Task: estimate the optB88-vdW//r2SCAN+rVV10 result for the reaction MeSO3H → O3SMe* + H* (by O-H scission, opening one of the surface's Si-N bonds; MeSO3H = methanesulfonic acid) on a-Si<sub>3</sub>N<sub>4</sub> with 4.3 NH<sub>2</sub>/nm² and 4.3 NH/nm² (1.16 nm² cell) (remark: r2SCAN+rVV10 missed its lab check on barriers; a higher saddle may lie on the way; its edge-sharing tetrahedra may be unusually reactive; one patch of a glass that a learned potential made; the slab has a lower form).
Answer: transition-state energy referenced to the reactants at infinite separation -1.29 eV and largest E<sub>a</sub> from a path minimum 0.36 eV

Task: estimate the HSE06-D3(BJ)//r2SCAN+rVV10 with a ωB97M-V cluster correction result for the etch step (*O)SiF3 + HF(g) + H2O(g) → *OH + H2O(g) + SiF4(g) (HF breaking the last Si-O back bond, with H2O as the proton's relay; once the site has reacted with 2 HF) on a-SiO<sub>2</sub> with a free-OH surface coverage of 1.4 groups/nm² (at the Si that starts bonded to F at 1.56, F at 1.57, F at 1.58 and O at 1.59 Å, whose 1.59 Å bond breaks, 1.45 nm² cell) (remark: r2SCAN+rVV10 missed its lab check on barriers; a higher saddle may lie on the way; one patch of a glass that a learned potential made; one site of one small amorphous model; the saddle covers only a later part of the step; the surface is metastable, as it has a lower form).
Answer: ΔE‡ measured from the separated reactants -0.48 eV

Q: What does HSE06-D3(BJ)//r2SCAN+rVV10 give for the reaction O-H* + HfCl4 → O-HfCl3* + HCl at a full inhibitor layer of trimethoxy(propyl)silane (bound by Si(nPr)(OMe)3 + H* → SiC5H13O2* + CH4O; 2.5 per nm²) on amorphous HfO<sub>2</sub> with 6.7 OH/nm² (1.19 nm² cell) (remark: not checked against measurements; from a constrained structure, not a true saddle; one patch of a glass that a learned potential made; the true top may be higher)?
A: The transition-state energy referenced to the reactants at infinite separation is 0.50 eV, the barrier height measured from the adsorbed state is 1.60 eV and the change in transition-state energy on inhibition, inhibited minus uninhibited, most favourable site on each surface is 2.26 eV.

Task: estimate the r2SCAN+rVV10 result for the reaction HfCl4 → HfCl3* + Cl* at a full inhibitor layer of 1,2,4-triazole (bound by triazole → C2H3N3*; 3.8 per nm²) on bare Ru(0001) slab (1.57 nm² cell) (remark: not checked against measurements; an unconfirmed saddle; the inhibitors move aside, over an unknown barrier).
Answer: transition-state energy referenced to the reactants at infinite separation -1.83 eV, barrier height measured from the adsorbed state 0.85 eV and change in transition-state energy on inhibition, inhibited minus uninhibited, most favourable site on each surface 0.99 eV